With GGA-PBEsol, we obtain for the solute element Au at the (111)-oriented free surface of cubic Cu (space group Fm$\bar{3}$m, no. 225) (unreconstructed vicinal (557), A-type steps, 12.4 Å terraces, Au adatom attached to the step, one per 7.6 Å of step length) (remark: converged only to about 0.04 eV) a WF shift vs. the pristine surface of 0.03 eV.